DFT results

ωB97M-V//ωB97X-D3(BJ) predicts that MoO₂Cl₂ + Al(CH₃)₃ → MoO₂(CH₃)Cl + Al(CH₃)₂Cl (gas-phase ligand exchange) (remark: not checked against measurements) has a singlet TS enthalpy relative to isolated reactants (T = 298 K) of -34.8 kJ mol⁻¹.
ωB97M-V//ωB97X-D3(BJ) gives MoF₆ + Zn(C₂H₅)₂ → Mo(C₂H₅)F₅ + Zn(C₂H₅)F (gas-phase ligand exchange) (remark: not checked against measurements) a singlet TS enthalpy relative to isolated reactants (T = 298 K) of 35.8 kJ mol⁻¹.
PBE0-D3(BJ) gives the gas-phase reaction SiH3(NHiPr) → SiH4 + HN=CMe2 (remark: not checked against measurements) a one-step enthalpy of the transition state relative to the reactants at 298 K of 289.1 kJ mol⁻¹ and a one-step activation entropy at 298 K and 1 bar of -11 J/(mol K).
ωB97M-V//PBE0-D3(BJ) gives the gas-phase reaction SiH3(NEt2) → SiH3(NHEt) + C2H4 (remark: not checked against measurements) a one-step enthalpy of the transition state relative to the reactants at 298 K of 285.7 kJ mol⁻¹, an activation Gibbs energy ΔG‡ at 298 K and 1 bar for a single step of 287 kJ mol⁻¹, an activation Gibbs energy ΔG‡ at 500 K and 1 bar for a single step of 287 kJ mol⁻¹ and an activation Gibbs energy ΔG‡ at 700 K and 1 bar for a single step of 287 kJ mol⁻¹.
r2SCAN-D4//ωB97X-D3(BJ) gives MoO₂Cl₂ + SiH(CH₃)₃ → MoH(O)₂Cl + SiCl(CH₃)₃ (gas-phase ligand exchange) (remark: not checked against measurements) a singlet TS enthalpy relative to isolated reactants (T = 298 K) of 75.6 kJ mol⁻¹.
optB88-vdW//PBE0-D3(BJ) predicts that the gas-phase reaction Zn(C2H5)(hfac) → ZnH(hfac) + C2H4 (hfac: hexafluoroacetylacetonate) (remark: the same calculation in ωB97M-V missed its lab check on main-group barriers) has an Eyring activation enthalpy at 298 K (single step) of 187.4 kJ mol⁻¹.
r2SCAN-D4//PBE0-D3(BJ) predicts that the gas-phase reaction MgMe2 + NH3 → MgMe(NH2) + CH4 (remark: not checked against measurements; the barrier from the reactants' complex may be much higher) has an enthalpy of activation, ΔH‡, at T = 298 K for a single step, with separated reactants as the zero of enthalpy of -6.8 kJ mol⁻¹.
CCSD(T)//PBE0-D3(BJ) predicts that the gas-phase reaction SnCl3(NEt2) → SnHCl3 + EtN=CHMe (remark: not checked against measurements) has a one-step enthalpy of the transition state relative to the reactants at 298 K of 226.7 kJ mol⁻¹.
ωB97M-V//ωB97X-D3(BJ) predicts that the protolysis reaction RhCl(CO)₂(g) + CH₃CH(CH₃)OH(g) → Rh(CH₃CH(CH₃)O)(CO)₂(g) + HCl(g) (remark: this method missed its lab check on activation energies; the saddle lies below the separated products) has a singlet TS enthalpy relative to isolated reactants (T = 298 K) of 20.8 kJ mol⁻¹.
CCSD(T)//PBE0-D3(BJ) gives the gas-phase reaction ZnMe(NEt2) → ZnMe(NHEt) + C2H4 (remark: not checked against measurements) a one-step enthalpy of the transition state relative to the reactants at 298 K of 265.2 kJ mol⁻¹.
ωB97M-V//ωB97X-D3(BJ) predicts that gas-phase abstraction from SiCl(CH₃)₃ by atomic hydrogen to form Si(CH₃)₃ and HCl (remark: this method missed its lab check on activation energies) has an enthalpy of the doublet transition state relative to the separated reactants at 298 K of 84.0 kJ mol⁻¹.
r2SCAN-D4//PBE0-D3(BJ) gives the gas-phase reaction InEt → InH + C2H4 (remark: not checked against measurements; the saddle lies below the separated products) a one-step enthalpy of the transition state relative to the reactants at 298 K of 84.1 kJ mol⁻¹.
ωB97M-V//PBE0-D3(BJ) predicts that the gas-phase reaction P(NEt2)3 → P(NHEt)(NEt2)2 + C2H4 (remark: not checked against measurements) has a one-step enthalpy of the transition state relative to the reactants at 298 K of 285.0 kJ mol⁻¹, an activation Gibbs energy ΔG‡ at 298 K and 1 bar for a single step of 286 kJ mol⁻¹, an activation Gibbs energy ΔG‡ at 500 K and 1 bar for a single step of 286 kJ mol⁻¹ and an activation Gibbs energy ΔG‡ at 700 K and 1 bar for a single step of 286 kJ mol⁻¹.
r2SCAN-D4//PBE0-D3(BJ) predicts that the gas-phase reaction SnMe3(NHiPr) → SnHMe3 + HN=CMe2 (remark: not checked against measurements) has a one-step enthalpy of the transition state relative to the reactants at 298 K of 212.6 kJ mol⁻¹.
ωB97M-V//ωB97X-D3(BJ) predicts that the gas-phase reaction H2O + Si(NH2)(OSiH3)3 → NH3 + Si(OH)(OSiH3)3 (second reactant: a molecular model of an amino group on oxide; surface modeled: silicon oxynitride) (remark: not checked against measurements) has a singlet TS enthalpy relative to isolated reactants (T = 298 K) of 81.1 kJ mol⁻¹.
r2SCAN-D4//ωB97X-D3(BJ) predicts that the gas-phase protolysis Ru(C2H5)Cp(CO)2 + HN(CH3)2 → Ru(N(CH3)2)Cp(CO)2 + C2H6 (remark: the same calculation in ωB97M-V missed its lab check on activation energies) has a singlet TS enthalpy relative to isolated reactants (T = 298 K) of 193.1 kJ mol⁻¹.
ωB97M-V//ωB97X-D3(BJ) predicts that the gas-phase protolysis MoOCl4 + CH3CH(CH3)OH → MoO(CH3CH(CH3)O)Cl3 + HCl (remark: this method missed its lab check on activation energies) has a singlet TS enthalpy relative to isolated reactants (T = 298 K) of -6.7 kJ mol⁻¹.
ωB97M-V//PBE0-D3(BJ) predicts that the gas-phase reaction La(NMe2)3 + NH3 → La(NH2)(NMe2)2 + HNMe2 (remark: not checked against measurements; the saddle lies below the separated products; the reactants first form a complex; the barrier from the reactants' complex may be much higher) has an enthalpy of activation, ΔH‡, at T = 298 K for a single step, with separated reactants as the zero of enthalpy of -35.2 kJ mol⁻¹, an apparent Gibbs free energy barrier of the single step at 298 K and 1 bar, relative to infinitely separated reactants of 7 kJ mol⁻¹, an apparent Gibbs free energy barrier of the single step at 500 K and 1 bar, relative to infinitely separated reactants of 37 kJ mol⁻¹ and an apparent Gibbs free energy barrier of the single step at 700 K and 1 bar, relative to infinitely separated reactants of 66 kJ mol⁻¹.
PBE0-D3(BJ)//ωB97X-D3(BJ) predicts that the gas-phase silylation Co(tmeda)Cl2 + Si2H6 → Co(tmeda)(SiH3)Cl + SiH3Cl (tmeda: tetramethylethylenediamine) (remark: not checked against measurements) has a transition-state enthalpy relative to the free reactants at 298 K for the quartet pathway of 114.9 kJ mol⁻¹.
ωB97M(2)//PBE0-D3(BJ) gives the gas-phase reaction Ni(Me-amd)2 → Ni(CH3NC(CH3)NCH2) + HMe-amd (HMe-amd: N,N'-dimethylacetamidine, Me-amd: N,N'-dimethylacetamidinate) (remark: the same calculation in ωB97M-V missed its lab check on main-group barriers; the saddle lies below the separated products; a bond opens before this saddle, over an unknown barrier) an Eyring activation enthalpy at 298 K (single step) of 191.3 kJ mol⁻¹.
ωB97M-V//ωB97X-D3(BJ) (ωB97X-V for some structures) gives the silylation channel of the gas-phase MoCl₄ + SiHCl₃ reaction leading to Mo(SiCl₃)Cl₃ + HCl (remark: not checked against measurements) an enthalpy barrier at 298 K with respect to the free reactants on the triplet potential energy surface of 159.0 kJ mol⁻¹.
r2SCAN-D4//ωB97X-D3(BJ) predicts that NbF₅ + SiH(CH₃)₃ → NbHF₄ + SiF(CH₃)₃ (gas-phase ligand exchange) (remark: not checked against measurements) has a singlet TS enthalpy relative to isolated reactants (T = 298 K) of 48.3 kJ mol⁻¹.
RPBE//PBE0-D3(BJ) predicts that the gas-phase reaction Al(EtCp)(CH3)2 → Al(cyclo[C(CH2CH2)CHCHCHCH])(CH3) + CH4 (remark: the same calculation in ωB97M-V missed its lab check on main-group barriers) has an Eyring activation enthalpy at 298 K (single step) of 184.3 kJ mol⁻¹.
CCSD(T)//ωB97X-D3(BJ) predicts that the gas-phase protolysis MoOF4 + CH3OH → MoO(CH3O)F3 + HF (remark: the same calculation in ωB97M-V missed its lab check on activation energies; its basis overbinds saddles with such heavy atoms, so the barrier is probably too low) has a singlet TS enthalpy relative to isolated reactants (T = 298 K) of -3.8 kJ mol⁻¹.